DFT results

* w-AlN with Zn at 6.25% of the metal sites and charge-balancing vacancies at 2.08% of the N sites, stress-free, Al₄₅Zn₃N₄₇ SQS supercell, one configuration, monodomain: r2SCAN+rVV10 (remark: not checked against measurements) e33 1.56 C/m2, e31 -0.56 C/m2, e15 -0.32 C/m2, effective thin-film piezoelectric coefficient e31,f -1.03 C/m2
* Ba₃Sn₂O₇ (Ruddlesden-Popper), I4/mmm, fully optimized at zero pressure, axes referred to the Ruddlesden-Popper aristotype, a ≤ b: PBEsol on r2SCAN+rVV10 geometries (remark: not checked against measurements) average oxygen Born charge along a -2.41 e, bb component of the Born effective charge tensor averaged over O sites -2.41 e, mean O Born charge Z* parallel to the c axis -2.36 e
* an O vacancy holding two H in amorphous Ga-Zn oxide (Ga:Zn = 1:1), mean over sites: r2SCAN + transition-state theory (remark: a learned potential made the glass; not checked against measurements) log10 rate constant (s⁻¹) for the lowest-barrier conversion of two metal-bound H into one metal-bound H and a hydroxyl, q = 0, T = 100 °C -6.2, log10 rate constant (s⁻¹) for the lowest-barrier conversion of two metal-bound H into one metal-bound H and a hydroxyl, q = 0, T = 250 °C -0.7, log10 rate constant (s⁻¹) for the lowest-barrier conversion of two metal-bound H into one metal-bound H and a hydroxyl, q = 0, T = 400 °C 2.4
* cyclo[C(C(CH₂)(CH₃))CHCHC(CH₃)CHCH](ads) on Ru(101̄5): r2SCAN+rVV10//rev-vdW-DF2 (remark: the same calculation in rev-vdW-DF2 missed its lab check on binding energies) harmonic free energy of adsorption at 10 Pa and 200 °C -3.04 eV, harmonic free energy of adsorption at 10 Pa and 300 °C -2.71 eV, harmonic free energy of adsorption at 10 Pa and 400 °C -2.40 eV
* amorphous In-Ga-Zn oxide (In:Ga:Zn = 1:3:6), O atom (bonded to 1 Ga and 3 Zn; 3.02 Å from the defect) at an O vacancy holding one H (charge -1; as H on metal; the missing O was bonded to 1 In and 2 Zn; nearest metals Zn at 1.8 Å, In at 2.1 Å, Zn at 2.8 Å, Zn at 2.8 Å and Zn at 3.0 Å): HSE06 on r2SCAN geometries (remark: such values missed their lab check; a learned potential made the glass; it may ionize in a larger cell; metals trap two of the electrons, and in HSE06 such forms are almost never as stable as charge +1) ¹⁷O quadrupole coupling C_Q (eQV_zz/h) 0.84 MHz
* Si–N bond cleavage by HF together with H₃O⁺ in the silicon nitride cluster model SiF₃-NH₂ in aqueous solution, associative mechanism, 3 additional explicit waters, preformed etchant complex at 1 mol/L: LC-ωPBE-D3(BJ)/SMD//B3LYP-D4 (remark: this method missed its lab check; the change with temperature is unreliable; ωB97M-V's Si-N barriers are far below those from measured etch rates) log10 of the pseudo-first-order Eyring rate constant per bond in s⁻¹ at 80 °C and 1 mol/L preassociated etchant 0.9
* amorphous In-Ga-Zn oxide (In:Ga:Zn = 3:1:1), In atom (with a share of the trapped electrons; neighbours O at 2.19, 2.20, 2.23 and 2.24 Å; nearest metal In at 2.99 Å; 1.92 Å from the defect) at an O vacancy holding one H (charge -1; as H on metal; the missing O was bonded to 3 In; nearest metals In at 1.8 Å, In at 1.9 Å, In at 2.1 Å, Ga at 3.5 Å and In at 3.7 Å): HSE06 on r2SCAN geometries (remark: such values missed their lab check, which had only other elements; a learned potential made the glass; it may ionize in a larger cell; metals trap two of the electrons, and in HSE06 such forms are almost never as stable as charge +1) ¹¹⁵In NMR quadrupolar coupling parameter C_Q 343 MHz, quadrupole asymmetry parameter η 0.71
* InGaZnO₄ in the amorphous phase, Ga atom (neighbours O at 1.82, 1.88 and 1.90 Å; nearest metal Zn at 2.80 Å; 3.0 Å from the defect) with the most spin in its sphere at an O vacancy holding one H (charge 0; as H on metal; the missing O was bonded to 2 Ga and 1 Zn; nearest metals Ga at 1.9 Å, Zn at 2.5 Å, Ga at 2.9 Å, Ga at 3.0 Å and In at 3.6 Å): r²SCAN (remark: a learned potential made the glass; this form is never the stable one in HSE06) s-like net spin within the atom's PAW radius 0.110 electrons, p-orbital spin population in the atom's PAW sphere 0.117 electrons, nd↑ − nd↓ in the atom's PAW sphere 0.004 electrons
* a single Ti adatom on hydroxylated α-Al2O3(0001), with 15.3 bridging OH per nm², including any reaction with the surface: HSE06+D3(BJ)//r2SCAN+rVV10 (remark: the same calculation in r2SCAN+rVV10 missed its lab check; it reacts with the surface, and a lower structure may well be missing) E_bind vs. free atom (> 0 if bound) 1.39 eV
* yttrium silicide (YSi) [Cmcm], V_Y: PBEsol + dilute-defect thermodynamics with r2SCAN vibrations (remark: the same calculation in r2SCAN missed its lab check on diffusion in compounds) log₁₀ of the thermal-equilibrium defect concentration per lattice site at 400 °C at exact stoichiometry -16.5, lg cd at thermal equilibrium, 400 °C, +0.2 at.% Si off stoichiometry, cd per lattice site -9.2, lg cd at thermal equilibrium, 400 °C, +0.2 at.% Y off stoichiometry, cd per lattice site -30.5
* amorphous La2O3, reaction La-O + HF → La-F + H-O of one molecule with one La-O bond, at one 2.36 Å bond picked for a low transition state, with the attacked La bonded to 6 O, and the leaving O to 3 La at angles of 106° and 106° to the bond: PBE0-D3(BJ) on r2SCAN+rVV10 geometries (remark: a learned potential made the glass) calculated Γ-point band gap of the cell before the molecule is introduced 5.65 eV
* complex of F_S and an adjacent in-plane V_S in a free-standing 2H-phase MoS₂ monolayer: dielectric-dependent range-separated hybrid r2SCAN equilibrium charge state at midgap 0.00 e, most positive stable charge state 1 e, most negative stable charge state -1 e
* Si in place of Al at the 180° domain wall on (21-30) in wurtzite AlN, an IDB* with a kink every 2½ cells, whose step moves those kinks, at +4% biaxial strain across the polar axis, charge +1, one defect per 83 Å² of wall: r2SCAN on r2SCAN+rVV10 geometries (remark: not checked against measurements) clean-wall barrier for an equal wall area 0.678 eV
* bare Cu(111), C atom (in CH3Cl2Si; bonded to 3 H and Si) of reacted SiMeCl3 (split into CH3Cl2Si (on Cu) and Cl (on Cu)), coverage 1.14 per nm²: r2SCAN ΔSCF on r2SCAN+rVV10 geometries (remark: its lab check passed, but had no case like this; other products may be lower) C 1s core-level binding energy relative to EF (calibrated against one experimental peak) 283.84 eV
* a-In–Ga–Zn–O with cation ratio In:Ga:Zn = 1:1:2, O atom (bonded to 1 In, 1 Ga and 1 Zn; 3.06 Å from the defect) at an O vacancy (charge +2; the missing O was bonded to 2 Ga and 1 Zn; nearest metals Ga at 2.1 Å, Zn at 2.4 Å, Zn at 3.1 Å, Ga at 3.2 Å and Zn at 3.5 Å): HSE06 on r2SCAN geometries (remark: such values missed their lab check; a learned potential made the glass) ¹⁷O quadrupole coupling C_Q (eQV_zz/h) 5.13 MHz
* gas-phase dissociative ionization e⁻ + GeCl2(OMe2) → GeCl2 + Me2O⁺ + 2 e⁻: PBE0-D3(BJ)//ωB97X-D3(BJ) (remark: not checked against measurements) minimum energy thermochemically required for the reaction at 0 K 10.24 eV
* amorphous In-Ga-Zn oxide (In:Ga:Zn = 1:3:2), O atom (bonded to 1 In, 2 Ga and 1 Zn; 2.80 Å from the defect) at an O vacancy holding two H (charge +2; as one H on metal and a hydroxyl; the missing O was bonded to 1 Ga and 3 Zn; nearest metals Ga at 1.7 Å, Zn at 2.1 Å, Zn at 2.2 Å, Zn at 2.7 Å and Ga at 3.0 Å): r²SCAN (remark: such values missed their lab check; a learned potential made the glass; includes a lasting rearrangement of the glass) ¹⁷O quadrupole coupling C_Q (eQV_zz/h) 2.48 MHz, quadrupole asymmetry parameter η 0.71
* CdS [F-43m], slip by 1/2[110] on (001), between atomic planes 1.47 Å apart: LDA on r2SCAN geometries (remark: not checked against measurements) unstable stacking energy, atoms relaxed only perpendicular to the fault plane 1245 mJ/m²
* the transition state of the gas-phase silylation Ti(N(CH3)2)2Cl2 + SiH4 → Ti(N(CH3)2)2(SiH3)Cl + HCl, singlet path: ωB97X-D3(BJ) r(H–Cl) for the bond being formed 1.41 Å, MBO(H···Cl) for the bond being formed 0.61
* a-HfO₂ on a-InGaZn₄O₇, Hf atom (bonded to 5 O at 1.93 to 2.25 Å; 2.4 Å from the defect's centre; 0.5 Å into the amorphous HfO2 from the interface) at an O vacancy with added 2 H (charge +4; 1.2 Å into the amorphous InGaZn4O7 from the interface) in a stack: r2SCAN ΔSCF on HSE06 geometries (remark: atoms' shifts narrowly missed their lab check; one small model of the interface; includes a wider rearrangement of the stack; the passivant doesn't stay bonded at the defect; the frozen core made Hf's shifts 21% too large in test molecules) Hf 4f core-electron binding energy shift (ΔCEBE), zeroed at the interior average of the amorphous HfO₂ film without the defect 0.74 eV
* Ir(111), with a quarter layer of O in fcc hollows (2×2), N atom (bonded to 2 C and Zr; one of 2 alike) of intact adsorbed Zr(NMe2)4, coverage 0.98 per nm²: RPBE ΔSCF on r2SCAN+rVV10 geometries (remark: its lab check passed, but had no case like this) N 1s core-level binding energy relative to EF (calibrated against one experimental peak) 397.41 eV
* isolated system of one neutral boron atom and one neutral argon atom, most stable electronic state found: scalar-relativistic r2SCAN highest occupied orbital eigenvalue εH at 0.7 Å -3.43 eV, highest occupied orbital eigenvalue εH at 0.8 Å -3.98 eV, highest occupied orbital eigenvalue εH at 0.9 Å -3.59 eV, highest occupied orbital eigenvalue εH at 1 Å -3.49 eV, highest occupied orbital eigenvalue εH at 1.1 Å -3.50 eV, highest occupied orbital eigenvalue εH at 1.2 Å -3.53 eV
* clean Mo(110) vs. a-Si₃N₄ bearing 4.3 NH₂/nm² and 4.3 NH/nm², initial uptake of Mo(CO)6 after the inhibitor ethanol (100 Pa; a full layer wherever it stays), partial pressure of the precursor: 10 Pa: transition-state theory on rev-vdW-DF2//r2SCAN+rVV10 (no better than guessing on published processes) (remark: this method missed its lab check on sticking probabilities; first steps on ideal surfaces, not a film's selectivity; one patch of a glass that a learned potential made; the slab has a lower form; this approach missed its lab check on selectivity; uptake on Mo(110) is rough; uptake on Si3N4 is rough) log10[uptake rate on Mo(110) / uptake rate on Si₃N₄] at 150 °C -14.7, log10[uptake rate on Mo(110) / uptake rate on Si₃N₄] at 250 °C -12.4, log10[uptake rate on Mo(110) / uptake rate on Si₃N₄] at 350 °C -10.9
* gaseous CoCp(C2H4)2, name: (cyclopentadienyl)bis(ethylene)cobalt: ωB97M-V//ωB97X-D3(BJ) (remark: not checked against measurements; the double hybrid and the other functionals disagree; spin-contaminated) AEA 0.44 eV, VDE of the anion 0.91 eV
* the reaction CH3NH* → CH3* + NH* on Al/Ir-terminated IrAl(110): r2SCAN+rVV10//rev-vdW-DF2 (remark: the same calculation in rev-vdW-DF2 missed its lab check; a lower path, on which other bonds change too, may exist) activation energy (Ea) relative to the adsorbed reactant state 2.06 eV
* interstitial H in amorphous In-Zn oxide (In:Zn = 5:1): HSE (remark: a learned potential made the glass; not checked against measurements; in r2SCAN it would probably ionise first at some sites; a larger cell would probably lower r2SCAN's barrier at some sites) standard deviation of the minimum single-jump activation energy across sites (H hopping among metals, charge -1) 0.38 eV
* bare wurtzite ZnO(10-10), ordered monolayer of the phosphonic acid C7H9O3P (R-PO(OH)2 → RPO3H* + H*, R = benzyl, H* on a surface anion), packing density 2.98 molecules/nm², 1 per supercell: rev-vdW-DF2 (remark: not checked against measurements) energy change per molecule on reaction of the gas with the uncoated surface (negative if energy is released) -3.64 eV, reaction energy per unit area relative to the uncoated surface and gas-phase molecules (negative = favorable) -10.9 eV/nm²
* loss of O⁻ from TiOBr₂ on gas-phase electron attachment to leave neutral TiBr₂: CCSD(T)//ωB97X-D3(BJ) (remark: not checked against measurements; some of this molecule's thresholds have a large triples correction) minimum energy thermochemically required for the reaction at 0 K 5.43 eV
* MgAu2Ga [P63/mmc], r2SCAN structure: LAK Fermi velocity averaged over the Fermi surface 12.5 ×10⁵ m/s
* 4H-SiC:As (P63mc, [As] = 1.3×10²¹ cm⁻³, 2.78% of C sites), periodic supercell, dopant charge state q = 0, h site next to 4 Si, undoped r2SCAN cell parameters, site point group 3m, SOC not included: r²SCAN (remark: not checked against measurements; another form is close in energy, and other methods may prefer it) EF relative to the CB edge 0.335 eV
* Si–N bond cleavage by H₃PO₄ together with H₃O⁺ in the silicon nitride cluster model SiF₃-NHSiH₃ in aqueous solution, associative mechanism, 3 additional explicit waters, preformed etchant complex at 1 mol/L: ωB97M-V/SMD//B3LYP-D4 (remark: this method missed its lab check) Eel(INT3, adduct) − Eel(separated reactants) -115.0 kJ/mol, electronic energy of the fourth transition state relative to the separated reactants (Si-N breaks and H transfer) -47.5 kJ/mol, electronic energy of the post-reaction complex with respect to the separated reactants -112.2 kJ/mol
* TiO₂ (rutile), (101) film at +3% biaxial strain, space group P1, the ideal rutile cell's axes: LDA (remark: not checked against measurements) lattice parameter a 4.629 Å, lattice parameter b 4.688 Å, lattice parameter c 2.902 Å, Vf.u. 31.45 Å3, maximum absolute deviation of the lattice angles α, β, γ from 90° 2.5 deg